IrCu₂ (space group C2/m, monoclinic) | DFT (r2SCAN) | electronic density of states N(EF) with SO coupling: 0.52 per eV per atom | cohesive energy with SOC: 4.68 eV/atom
Sr₇CaMn₅Ti₃O₂₄ (space group Cm, monoclinic) | r2SCAN+U | NV (300 K): 7.5e+19 per cm³ | separation of the two highest valence bands in the VBM spin channel: 0.01 eV | energy offset to the valence-band maximum of the other spin channel: 0.06 eV
Pd3AuSb6Te2 (space group R-3) | DFT (r2SCAN) | nearest-neighbour Pd–Sb distance: 2.71 angstrom | nearest-neighbour Pd–Te distance: 2.73 angstrom | nearest-neighbour Au–Sb distance: 2.78 angstrom
ZnGa2TeS3 (space group P1) | r2SCAN shifted to the HSE06 gap | calculated absorption onset energy minus bandgap: 0.21 eV | photon energy at which the direct absorption coefficient reaches 10 μm⁻¹: 3.43 eV | direct-transition absorption coefficient α(589 nm): 0.00 per μm | ideal solar cell efficiency η (thickness L = 0.5 μm, direct absorption): 6.7 %